Calculated properties

According to HSE06, cubic In4Pt3Pd [#229] has a bulk modulus of 152 GPa. According to PBEsol, Ag2AlGaSSe3 [P1] has a bulk modulus of 50 GPa. According to r2SCAN, monoclinic La8P4Se3 [#12] has a bulk modulus of 67 GPa. At the MACE-MPA-0 (machine-learned potential) level, orthorhombic Ga5In3P8 [#42] shows a bulk modulus of 76 GPa. At the PBEsol level, orthorhombic ZnZr3O [#63] shows a bulk modulus of 145 GPa. At the CHGNet 0.3.0 (machine-learned potential) level, cubic NaK3H4 [#221] shows a bulk modulus of 13 GPa. According to HSE06, rhombohedral Sb2ScAlO6 [#160] has a bulk modulus of 98 GPa. At the PBEsol level, monoclinic TaSrBa2O6 [#12] shows a bulk modulus of 101 GPa. At the SevenNet-l3i5 (machine-learned potential) level, Mn2Pt10AsP [I4/mmm] shows a bulk modulus of 178 GPa. At the PET-OMat-S (machine-learned potential) level, InGaAl2B2P6 [P1] shows a bulk modulus of 92 GPa. According to MACE-MPA-0+D3(BJ) (machine-learned potential), monoclinic Al2GaIn7P8Sb2 [#6] has a bulk modulus of 69 GPa. At the SevenNet-0 (machine-learned potential) level, orthorhombic AlTi3N [#63] shows a bulk modulus of 130 GPa.